DFT results

Formula	Symmetry	Method	Remark	Formation enthalpy [eV per atom]	measured
IrPt$_4$	I4/m	SevenNet-l3i5 (machine-learned potential)	-	0.01	-
Sc$_2$TiC$_2$	C2/c	DFT (PBEsol)	-	-0.63	-
TiOsIn$_2$	F-43m	HSE06 hybrid DFT	doubtful: it includes the strain energy of another functional's geometry	0.06	-
KCdP	P4/nmm	PET-OMat-S+D3(BJ) (machine-learned potential)	-	-0.37	-
Rb2HfCl4Br2	I4/m	DFT (PBEsol)	-	-1.96	-
AgSbO$_3$ (silver antimonate)	C2/m	DFT (PBEsol)	-	-1.01	-
SnGe$_3$S$_2$Se$_6$	Pm	rVV10	-	-0.16	-
Cs$_4$Cu$_4$Te$_3$Se	Cm	DFT (PBEsol)	-	-0.57	-
CSbO3	R-3m	r2SCAN+rVV10	-	-1.23	-
Ga$_5$Al$_2$P$_3$Sb$_4$	R3m	MS0	doubtful: it includes the strain energy of another functional's geometry	-0.26	-
YMoN$_3$	Cmcm	PET-OMAD-S (machine-learned potential)	-	-1.04	-
Mg$_5$CdSe$_6$	P31m	r2SCAN meta-GGA	-	-1.35	-
TaSi	Cmcm	MACE-MPA-0 (machine-learned potential)	-	-0.44	-
MgSc$_2$SiO$_6$	I4/m	HSE06 hybrid DFT	-	-3.09	-
SrZnSi$_3$	I4mm	HSE06 hybrid DFT	-	-0.13	-
HfZrVN2	R3m	PET-OMAD-S (machine-learned potential)	-	-1.44	-
NbOBr$_2$ (niobium oxide dibromide)	C2	r2SCAN+D3(BJ)	-	-1.90	-
CaSnS$_2$	P4/mmm	vdW-DF3-opt2	-	-1.46	-
YLuCuO$_2$	I4mm	DFT (PBEsol)	-	-2.32	-
In$_4$N$_3$P	Cm	PET-MAD-S 1.6 (machine-learned potential)	-	-0.05	-
TiO2	Pmmn	DFT-LDA	doubtful: it includes the strain energy of another functional's geometry	-3.32	TiO2 (rutile, P42/mnm): formation enthalpy -944 kJ/mol (298 K)
ZrTeHI	R3m	rVV10	-	-0.93	-
TiZrIn	I4mm	HSE06 hybrid DFT	-	-0.22	-
In$_2$AlGaTe$_4$	Cm	DFT-LDA	doubtful: it includes the strain energy of another functional's geometry	-0.24	-